DFT results

Task: estimate the DFT-r2SCAN result for RbPbMoO5 in C2/c.
Answer: electrons per atom (filled shells, Mo 4d) 3.5, band centre from the Fermi level (filled shells, Mo 4d) -5.66 eV, electrons per atom (filled shells, O 2p) 4.8 and band centre from the Fermi level (filled shells, O 2p) -3.82 eV

Task: estimate the r²SCAN+rVV10 result for Rb2NaIn3Br6 in C2/m.
Answer: energy above hull 64 meV/atom, cohesive energy 2.91 eV/atom and density 4.00 g/cm³